r2SCAN gives LaNi$_2$In$_2$(010) (No. 12) (non-spin-polarized) an electron work function of 3.90 eV.
r2SCAN+rVV10 predicts that Cs$_4$As$_3$ (No. 63) has an average volume per atom of 39.9 Å^3/atom.
Ziman's formula (on r2SCAN's electron-phonon coupling, with PBEsol's spin-orbit correction) predicts that ScTeS (No. 63) has a phonon-limited TCR at 300 K (r2SCAN, including any SOC correction) of 0.365 % per K.
an optimally tuned hybrid (PBE-based) gives MgZn$_2$N$_2$ (No. 164) a tuned fraction of short-range exact exchange of 17.4 % and a Wannier spread Ω of the orbital used for tuning of 1.66 Å².
r2SCAN+rVV10 gives C15 RbBi$_2$ an E$_f$ of -0.38 eV/atom.
r2SCAN gives ZnSnAsP (No. 9) (carriers: holes, per-atom: 0.1) a superconducting critical temperature T$_c$ at a hole concentration of 0.1 per atom in r2SCAN of 0.0 K, a T$_c$ (anisotropic, r2SCAN, 0.1 holes/atom) of 0.0 K, a λ (r2SCAN, 0.1 holes/atom) of 0.28 and a logarithmic average frequency of the Eliashberg function α²F(ω) from r2SCAN with 0.1 doped holes per atom of 14.6 meV.
r2SCAN gives AgGe$_4$Te$_5$ (No. 139) a density ρ of 6.62 g cm⁻³, an E$_{compound}$ − E$_{competing}$ phases of 66 meV per atom, an E$_{coh}$ per atom of 2.98 eV/atom and a N(E$_F$) of 0.32 per eV per atom.
a photodiode's simulation (drift-diffusion, with HSE06's gap and AMSET on r2SCAN's bands) gives α-hafnium oxide phosphate (remark: for evenly absorbed light, since the calculation absorbs none) a PD bandwidth of 0.54 GHz and a saturation photocurrent per unit area of 172.3 A/cm².
rev-vdW-DF2 predicts that CCl2F2 (Fdd2) has a net spin moment of 0.00 μB/atom.
HSE06 predicts that metaarsenic acid (No. 14) has an average volume per atom of 15.1 Å^3/atom.
r2SCAN gives Y3Se4 (Cmmm) a net spin moment of 0.00 μB/atom.
vdW-DF-cx predicts that Ca$_2$ScO$_3$ (No. 164) has an E$_f$ of -3.11 eV/atom.
r2SCAN0 predicts that Sr$_2$Ge$_3$O$_8$ (No. 12) has a net spin moment of 0.00 μB/atom.
r2SCAN gives ScHf$_4$N$_4$(001) (No. 87) an electron work function of 2.54 eV.
r2SCAN predicts that BaSi6N8 (Imm2) has a net spin moment of 0.00 μB/atom.
r2SCAN predicts that Ag$_3$Te$_2$ (No. 113) has a net spin moment of 0.00 μB/atom.